Computed values

crystal	space group	theory	remark	ΔH<sub>f</sub> [eV/atom]
Ir<sub>5</sub>RhSi<sub>4</sub>	C2/m	DFT (PBEsol)	-	-0.69
Ti<sub>3</sub>TaGa<sub>2</sub>C<sub>2</sub>	P3m1	DFT-LDA	-	-0.80
ordered Ge<sub>0.7</sub>Si<sub>0.3</sub>	R3m	BEEF-vdW	-	0.03
Cs<sub>2</sub>SrSnCl<sub>6</sub>	Fm-3m	PET-MAD-S 1.6 (machine-learned potential)	-	-2.13
NbMoW10	P-1	DFT-LDA	doubtful: it includes the strain energy of another functional's geometry	-0.01
PbMgCd<sub>2</sub>Zn<sub>2</sub>Se<sub>6</sub>	Cm	WC	doubtful: it includes the strain energy of another functional's geometry	-0.64
Zr2SnPtS8	P3m1	rVV10	-	-1.09
Cd2Mg2SSe3	Amm2	HSE06 hybrid DFT	-	-1.10